Calculated properties

Compound & Space group & Case & Theory & Remark & Formation energy [eV] \\
\hline
HfZrZn$_4$ & No. 216 & Zn$_\text{Zr}^{×}$, 24-atom simulation cell, with respect to the elemental phases & r2SCAN meta-GGA & - & 0.60 \\
Pb$_2$SeTe & No. 59 & Pb$_\text{i}^{×}$, 32-atom simulation cell, with respect to the elemental phases & HSE06 hybrid DFT & doubtful: it includes the strain energy of another functional's geometry & 2.20 \\
Ir$_4$CuGa$_3$ & No. 139 & V$_\text{Cu}^{×}$, 32-atom simulation cell, with respect to the elemental phases & r2SCAN meta-GGA & - & 0.82 \\
La4Te2SeS & P2/m & neutral O interstitial, 32-atom cell, from the pure elements & SevenNet-0 (machine-learned potential) & - & -4.63 \\
FeCo7 & Fm-3m & neutral Fe vacancy, 32-atom cell, Fe-rich & PET-OMat-S (machine-learned potential) & - & 1.98 \\
Sc4CSe3 & Cmmm & neutral C vacancy, 32-atom cell, from the pure elements & rev-vdW-DF2 & doubtful: it includes the strain energy of another functional's geometry & 2.01 \\
Y$_2$IrPdC & No. 123 & V$_\text{Ir}^{×}$, 40-atom simulation cell, with respect to the elemental phases & r2SCAN meta-GGA & - & 3.74 \\
ditantalum pentoxide & No. 65 & V$_\text{Ta}^{×}$, supercell size: 28 atoms, chemical potential limit: Ta-rich & MACE-MPA-0 (machine-learned potential) & - & 13.10 \\
FrSrF$_3$ & No. 221 & V$_\text{F}^{×}$, 35-atom simulation cell, with respect to the elemental phases & HSE06 hybrid DFT & doubtful: it includes the strain energy of another functional's geometry & 6.38 \\
NiSe2V2O10 & P-1 & neutral Ni-on-Se antisite, 30-atom cell, from the pure elements & OFR2 & doubtful: it includes the strain energy of another functional's geometry & 1.60 \\
Ba$_2$ScBiO$_6$ & No. 148 & V$_\text{O}^{×}$, 30-atom simulation cell, with respect to the elemental phases & DFT-LDA & doubtful: it includes the strain energy of another functional's geometry & 2.33 \\
Li$_3$LuBr$_6$ & No. 5 & V$_\text{Li}^{×}$ (site 3 of 3), 30-atom simulation cell, with respect to the elemental phases & r2SCAN+D4 & - & 4.48 \\
TiFePd$_4$ & No. 65 & Pd$_\text{Fe}^{×}$, 36-atom simulation cell, with respect to the elemental phases & HSE06 hybrid DFT & doubtful: it includes the strain energy of another functional's geometry & -0.37 \\
GaAl$_5$As$_4$Sb$_2$ & No. 3 & Ga$_\text{i}^{×}$, 24-atom simulation cell, with respect to the elemental phases & AM05 & doubtful: it includes the strain energy of another functional's geometry & 1.90 \\
Ni$_8$In$_2$Bi & No. 123 & Ni$_\text{In}^{×}$, 44-atom simulation cell, with respect to the elemental phases & r2SCAN meta-GGA & - & 0.59 \\
Y$_6$Ga$_2$Al & No. 189 & Al$_\text{Y}^{×}$ (11-fold site), 27-atom simulation cell, with respect to the elemental phases & DFT (PBEsol) & - & 0.64 \\
La6Ge3I5 & P-1 & neutral I vacancy (site 1 of 3), 28-atom cell, from the pure elements & r2SCAN meta-GGA & - & 3.89 \\
In$_2$GaAl$_3$P$_6$ & No. 156 & V$_\text{In}^{×}$ (site 2 of 2), 36-atom simulation cell, with respect to the elemental phases & DFT (PBEsol) & doubtful & 3.61 \\
Au$_3$InSnBi & No. 146 & Bi$_\text{i}^{×}$, 24-atom simulation cell, with respect to the elemental phases & r2SCAN+D3(BJ)-ATM & doubtful: the cells may differ in a second way, such as a distortion that only some of them made, so their differences needn't come from the stated change & 0.51 \\
TiVO$_4$ & No. 26 & Vac$_\text{V}^{×}$, 24-atom simulation cell, with respect to the elemental phases & r2SCAN+D3(BJ) & doubtful: it includes the strain energy of another functional's geometry & 7.19 \\
MgCo$_2$BiO$_6$ & No. 146 & V$_\text{Bi}^{×}$, 40-atom simulation cell, with respect to the elemental phases & HSE06 hybrid DFT & doubtful: it includes the strain energy of another functional's geometry & 5.48 \\
Ga$_2$Al$_3$P$_4$As & No. 44 & V$_\text{Al}^{×}$ (site 1 of 3), 30-atom simulation cell, with respect to the elemental phases & HSE06 hybrid DFT & doubtful: it includes the strain energy of another functional's geometry & 5.62 \\
Mo$_2$NiAl$_9$ & No. 1 & V$_\text{Al}^{×}$ (site 5 of 5), 36-atom simulation cell, with respect to the elemental phases & r2SCAN meta-GGA & - & 2.26 \\
Bi$_4$S$_3$Te$_3$ & No. 8 & Te$_\text{Bi}^{×}$ (site 3 of 4), 30-atom simulation cell, with respect to the elemental phases & r2SCAN+D3(BJ) & - & 1.87 \\